Formula & System & Functional & Remark & Result \\
\hline
amorphous SiO2 with 4.1 OH per nm² & etch step (*O)Si(OH)3 + H2O(g) → *OH + Si(OH)4(g) (H2O breaking the last Si-O back bond; once the site has reacted with 2 H2O), at the Si that starts bonded to O at 1.61, O at 1.61, O at 1.63 and O at 1.65 Å, whose 1.63 Å bond breaks, 1.45 nm² cell & HSE06-D3(BJ)//r2SCAN+rVV10 & one patch of a glass that a learned potential made; one site of one small amorphous model; the surface is metastable, as it has a lower form & computed band gap of the thin slab before the reaction step, including surface states 7.34 eV; slab valence band maximum (VBM) including surface states, relative to vacuum, before reaction -8.98 eV; position of the slab's lowest empty level prior to reaction, with the vacuum level set to zero -1.64 eV; computed thin-slab band gap including surface states after the reaction step and removal of any gaseous product 7.30 eV; E_HOMO of the reacted slab (E_vac = 0, any gas product removed) -9.11 eV; position of the slab's lowest empty electronic level after the step and loss of any gaseous product (vacuum level set to zero) -1.81 eV \\
amorphous Si3N4 surface bearing 4.3 fluorine atoms and 4.3 NH groups per square nanometer & etch step (*N)3SiF + H2O(g) → (*N)2SiF(OH) + *NH (H2O breaking the Si-N back bond), at the Si that starts bonded to F at 1.58, N at 1.73, N at 1.77 and N at 1.80 Å, whose 1.80 Å bond breaks, 1.16 nm² cell & r2SCAN+rVV10 & one patch of a glass that a learned potential made; one site of one small amorphous model; the surface is metastable, as it has a lower form & computed band gap of the thin slab before the reaction step, including surface states 4.04 eV; computed transition-state bandgap of the thin slab with surface states 4.19 eV \\
I-Si(100) surface (2×1, 1 I on each dimer atom) & etch step (*Si)2(*SiI)SiI + I2(g) → (*Si)(*SiI)SiI2 + *SiI (I2 breaking the Si-Si back bond), 1.18 nm² cell & HSE06-D3(BJ)//r2SCAN+rVV10 & includes the strain of a crowded layer; its k-points omit Γ, so the gap may be too wide & computed band gap of the thin slab before the reaction step, including surface states 1.85 eV; slab valence band maximum (VBM) including surface states, relative to vacuum, before reaction -5.86 eV; position of the slab's lowest empty level prior to reaction, with the vacuum level set to zero -4.02 eV \\
Ge(100)-(2×1), with one H on each dimer atom & etch step (*Ge)2(*GeH)GeF + HCl(g) → (*Ge)2GeClF + *GeH2 (HCl breaking the Ge-Ge dimer bond), 1.28 nm² cell & HSE06-D3(BJ)//r2SCAN+rVV10 & its k-points omit Γ, so the gap may be too wide & computed band gap of the thin slab before the reaction step, including surface states 1.75 eV; slab valence band maximum (VBM) including surface states, relative to vacuum, before reaction -5.40 eV; position of the slab's lowest empty level prior to reaction, with the vacuum level set to zero -3.65 eV; computed transition-state bandgap of the thin slab with surface states 1.45 eV; computed E_gap (thin slab, incl. surface states, products adsorbed) 1.83 eV \\
(OH + H)/GaN(10-10) (1 OH per top Ga site, 1 H per top N site) & etch step *Ga + *OH + HF(g) + H2O(g) → *Ga-F + H2O(g) + H2O(g) (HF turning OH into H2O, with H2O as the proton's relay), 0.99 nm² cell & HSE06-D3(BJ)//r2SCAN+rVV10 & - & computed band gap of the thin slab before the reaction step, including surface states 3.84 eV; slab valence band maximum (VBM) including surface states, relative to vacuum, before reaction -7.13 eV; position of the slab's lowest empty level prior to reaction, with the vacuum level set to zero -3.30 eV; computed transition-state bandgap of the thin slab with surface states 3.84 eV; computed thin-slab band gap including surface states after the reaction step and removal of any gaseous product 3.84 eV; E_HOMO of the reacted slab (E_vac = 0, any gas product removed) -7.41 eV \\
Si0.5Ge0.5(100)-(2×1), with one Cl on each dimer atom & etch step (*GeCl)(*Si)2SiCl + HCl(g) → (*Si)2SiCl2 + *GeHCl (HCl breaking the Si-Ge dimer bond), at the Si that starts bonded to Cl at 2.05, Si at 2.34, Si at 2.36 and Ge at 2.47 Å, whose 2.47 Å bond breaks, 1.22 nm² cell & HSE06-D3(BJ)//r2SCAN+rVV10 & its k-points omit Γ, so the gap may be too wide; one random arrangement of the alloy & computed band gap of the thin slab before the reaction step, including surface states 1.89 eV; slab valence band maximum (VBM) including surface states, relative to vacuum, before reaction -6.56 eV; position of the slab's lowest empty level prior to reaction, with the vacuum level set to zero -4.67 eV; computed transition-state bandgap of the thin slab with surface states 1.80 eV; computed E_gap (thin slab, incl. surface states, products adsorbed) 1.94 eV \\